clean Ge(111)-2×2 with adatoms, reaction SnH4(g) → SnH3* + H* (dissociative adsorption; SnH3 goes to the Ge rest atom and H to the Ge adatom) at an adatom and the nearest rest atom (bare Ge and bare Ge), 1.66 nm² cell by r2SCAN+rVV10 -> Sn-Ge internuclear distance across the new bond in the optimized product structure 2.61 Å, H-Ge internuclear distance across the new bond in the optimized product structure 1.55 Å